First-principles data

compound & space group & case & functional & remark & result \\
\hline
rhombohedral ScCu$_2$InO$_4$ & R$\bar{3}$m & neutral O self-interstitial, cell size N$_{atoms}$ = 32 & LAK & doubtful & net spin magnetisation per cell 2 Bohr magnetons \\
orthorhombic K$_2$Ag$_2$TiSe$_4$ & C222 & neutral Ti-on-Ag antisite (site 2 of 2), supercell size: 36 atoms, reference: pure elements & LDA & doubtful: it includes the strain energy of another functional's geometry & formation enthalpy -0.50 eV \\
Y10Ga3As3 & P-62m & neutral As vacancy, 32-atom cell & r2SCAN & - & average outward relaxation of the first-neighbor shell around the defect 0.019 Å; largest displacement magnitude among host-lattice atoms 0.127 Å \\
CoNi6Ge4 & P3m1 & neutral Ge interstitial, 33-atom cell & r2SCAN & doubtful: the average over energy may be far from the value at the Fermi level itself, and can even change the other way & density of states within about 0.4 eV of the Fermi energy 0.518 states/eV per atom \\
orthorhombic Zr$_2$ZnIn(110) slab & Pmmm & 9.9-Å-thick slab & r2SCAN & - & mean NN distance 2.963 Å; slab thickness between the outermost nuclei 7.935 Å; smallest interatomic separation 2.936 Å \\
monoclinic Hf$_2$RuAu$_6$(100) slab & C2/m & 12.0-Å-thick slab & BLYP & - & vacuum work function 4.19 eV \\
Nb2V3Mo2 & R-3m & (10-11) surface, 11.2 Å film & PBEsol & - & vacuum work function 3.86 eV \\
pyrite-type SiN$_2$ & - & Se-on-N substitution, 1 out of 16 & r2SCAN & - & theoretical maximum bandgap in the neighbourhood of the Fermi energy 2.654 eV; theoretical ε(lowest unoccupied) − ε(highest occupied) 0.814 eV \\
rhombohedral Rb$_4$BeP$_2$ & R$\bar{3}$m & - & r2SCAN & - & heat of formation -0.49 eV per atom \\
BaSrAgSbO6 & I-4 & - & HSE06 & - & Hill shear modulus 34.26 GPa; Hill-averaged Young's modulus 93.70 GPa; Hill-averaged Poisson ratio 0.367; longitudinal wave velocity of the polycrystalline aggregate 4.993 km s⁻¹; S-wave velocity of the polycrystalline material 2.285 km s⁻¹; Θ$_D$ (elastic) 318.6 K \\
rhombohedral MnGa$_4$ & R$\bar{3}$m & W-on-Mn substitution, 1 out of 6 & HSE06 & doubtful: it includes the strain energy of another functional's geometry & substitution energy E$_{sub}$ -0.24 eV \\
HfTaS2Se2 & P2/m & sheet, 1 layer & PET-OMAD-S (machine-learned potential) & doubtful: it includes the strain energy of another functional's geometry & heat of formation -1.17 eV per atom \\
cubic Mn$_4$Co$_8$Zn$_3$In & Pm$\bar{3}$m & - & PBEsol & - & heat of formation 0.03 eV per atom \\
SrLaAgSSe2 & Cmcm & - & B3PW91 & - & theoretical maximum bandgap in the neighbourhood of the Fermi energy 2.792 eV; theoretical ε(lowest unoccupied) − ε(highest occupied) 2.792 eV \\
monoclinic Cd$_2$Hg$_2$Zn$_4$Se$_5$S$_3$ & Pm & - & PET-OMAD-S (machine-learned potential) & - & heat of formation -0.53 eV per atom \\
tetragonal Y$_4$RuPt$_3$(110) slab & P4/mmm & 12.1-Å-thick slab & HSE06 & - & theoretical band-gap energy 0.00 eV \\
B-Ta$_2$O$_5$ & - & Zn-on-Ta substitution, 1 out of 12 & SevenNet-0+D3(BJ) (machine-learned potential) & - & substitution energy E$_{sub}$ 10.56 eV \\
tetragonal Ti$_2$Nb$_2$CN$_3$(110) slab & P4mm & 4.3-Å-thick slab & PBEsol & - & vacuum work function 3.11 eV \\
tetragonal NbIr$_3$AlSi & I4/mmm & - & r2SCAN & - & heat of formation -0.80 eV per atom \\
rhombohedral Ga$_6$AlAs$_7$ & R3 & neutral missing As atom (site 3 of 3), cell size N$_{atoms}$ = 42 & PBEsol & doubtful & theoretical maximum bandgap in the neighbourhood of the Fermi energy 0.342 eV \\
GeSi2 & I41/amd & (001) surface, 12.4 Å film, hydrogen-capped & LDA & - & electron affinity 3.99 eV \\
monoclinic Ca$_2$IrGaO$_6$ & C2/m & - & r2SCAN+rVV10 & - & density of states within about 0.4 eV of the Fermi energy 0.321 states/eV per atom; spin polarization around the Fermi energy -81.05 %; maximum local spin moment 0.929 Bohr magnetons \\
SmNi2Si2 (samarium nickel silicide) & I4/mmm & (100) surface plane, 4.0 Å thick layer & r2SCAN+SOC & - & magnetic moment 1.23 μB per atom \\
tetragonal Sc$_2$CuGa$_2$ & P4/mbm & neutral missing Sc atom, cell size N$_{atoms}$ = 30 & r2SCAN & - & density of states within about 0.4 eV of the Fermi energy 0.653 states/eV per atom \\
trigonal Hf$_2$VN$_3$(10$\bar{1}$0) slab & P$\bar{3}$m1 & 5.4-Å-thick slab & r2SCAN+SOC & doubtful: it includes the strain energy of another functional's geometry & surface energy per unit area 2.37 J m⁻² \\
orthorhombic Ti$_3$CuAl$_8$ & Imm2 & neutral missing Ti atom (site 2 of 3), cell size N$_{atoms}$ = 24 & PBEsol & - & density of states within about 0.4 eV of the Fermi energy 0.499 states/eV per atom \\
orthorhombic Hf$_6$MnZn$_5$(001) slab & Immm & 20.5-Å-thick slab & PBEsol & - & surface energy per unit area 1.89 J m⁻² \\
V3Mo4 & I4/mmm & (100) surface, 6.1 Å film & BEEF-vdW & - & vacuum work function 4.15 eV \\
Zr4In2N & I41/amd & (110) surface, 7.8 Å film & HISS & - & density of states within about 0.2 eV of the Fermi energy 0.493 states/eV per atom \\
tetragonal ScFeSi(100) slab & I4/mmm & 7.7-Å-thick slab & HSE06 & - & density of states within about 0.2 eV of the Fermi energy 0.319 states/eV per atom; spin polarization around the Fermi energy -25.85 %; maximum local spin moment 2.571 Bohr magnetons \\
rhombohedral Ba$_2$InGa$_3$O$_8$ & R$\bar{3}$m & - & PBEsol+D3 & doubtful & m$_h$* (harmonic average over directions) 2.908 m_e \\
triclinic CuTa$_2$O$_6$(100) slab & P$\bar{1}$ & 14.6-Å-thick slab & r2SCAN+rVV10 & not the ground state & electron affinity 5.09 eV \\